First-principles data

Within HSE06 hybrid DFT, PtSi<sub>2</sub> in Pnnm, #58 is found to have a formation energy from the elements of -0.50 eV/atom. As<sub>3</sub>Bi<sub>5</sub>SbSe<sub>3</sub> in Cm, #8 was studied in MACE-MPA-0 (machine-learned potential) (remark: doubtful: it relaxed to a cell whose proportions differ from the given one's by over 8%), where its formation energy from the elements equals -0.13 eV/atom. Within DFT (PBEsol), AlCu<sub>4</sub>InSc<sub>6</sub> in I4/mmm, #139 is found to have a formation energy from the elements of -0.34 eV/atom. Within r2SCAN meta-GGA, TaNi6Sn in P4/mmm is found to have a formation energy from the elements of -0.24 eV/atom. Within PET-OMAD-S (machine-learned potential), N<sub>6</sub>NbTa<sub>5</sub> in P-6, #174 is found to have a formation energy from the elements of -1.32 eV/atom. Within r2SCAN meta-GGA, AlIn<sub>3</sub>O<sub>8</sub>Sn in Cm, #8 is found to have a formation energy from the elements of -2.05 eV/atom. Al<sub>5</sub>Ti in P6<sub>3</sub>22, #182 was studied in AM05 (remark: doubtful: it includes the strain energy of another functional's geometry), where its formation energy from the elements equals -0.19 eV/atom. Within rVV10, C<sub>2</sub>Cl<sub>4</sub>LuSc<sub>3</sub> in Pm, #6 (remark: doubtful: it relaxed to a cell whose proportions differ from the given one's by over 8%) is found to have a formation energy from the elements of -1.71 eV/atom. Hf2Nb2Ga in I4/mmm was studied in r2SCAN+SOC, where its formation energy from the elements equals -0.24 eV/atom. As<sub>2</sub>Ba<sub>2</sub>OZn<sub>2</sub> in I4/mmm, #139 was studied in r2SCAN meta-GGA, where its formation energy from the elements equals -1.10 eV/atom. Li<sub>3</sub>NaO<sub>4</sub>Sr<sub>2</sub> in Cm, #8 was studied in DFT (PBEsol), where its formation energy from the elements equals -2.08 eV/atom. Zn2SiO4 in Imma was studied in HSE06 hybrid DFT, where its formation energy from the elements equals -2.01 eV/atom. When Zn2SiO4 (R-3) is measured, the formation enthalpy is -1636.7 kJ/mol (298 K). Within HSE06 hybrid DFT, HfTiSn in I4mm is found to have a formation energy from the elements of -0.33 eV/atom. S<sub>6</sub>Te<sub>2</sub>TiW<sub>3</sub> in P3m1, #156 was studied in r2SCAN+D3(BJ), where its formation energy from the elements equals -0.82 eV/atom. anti-CdI2-type Ti2O in P-3m1 was studied in DFT-LDA, where its formation energy from the elements equals -2.11 eV/atom. AlC<sub>2</sub>GeTi<sub>4</sub> in P-6m2, #187 was studied in r2SCAN meta-GGA, where its formation energy from the elements equals -0.88 eV/atom. Within r2SCAN meta-GGA, Hg<sub>3</sub>MgSe<sub>2</sub>Te<sub>2</sub> in R3m, #160 is found to have a formation energy from the elements of -0.48 eV/atom. Within DFT (PBEsol), AlAs<sub>6</sub>Ga<sub>2</sub>In<sub>3</sub> in Pmm2, #25 is found to have a formation energy from the elements of -0.26 eV/atom. Within HSE06 hybrid DFT, PPtSr<sub>2</sub> in Amm2, #38 is found to have a formation energy from the elements of -0.99 eV/atom. Within HSE06 hybrid DFT, C40 chromium disilicide in P6<sub>2</sub>22, #180 is found to have a formation energy from the elements of -0.06 eV/atom. Experimentally, CrSi2 (P6222) has a formation enthalpy of -23.1 kcal/mol (298 K). Within PET-OMat-S (machine-learned potential), AlCHf<sub>2</sub> in R-3m, #166 is found to have a formation energy from the elements of -0.71 eV/atom. Within optB88-vdW, Au<sub>2</sub>SSnTe<sub>2</sub> in P3m1, #156 is found to have a formation energy from the elements of -0.13 eV/atom. CaHfO<sub>5</sub>Si in C2/c, #15 was studied in DFT-LDA, where its formation energy from the elements equals -3.62 eV/atom. As<sub>4</sub>CaIn<sub>2</sub>Sr<sub>2</sub> in C2/m, #12 was studied in PET-OMat-S (machine-learned potential), where its formation energy from the elements equals -0.80 eV/atom.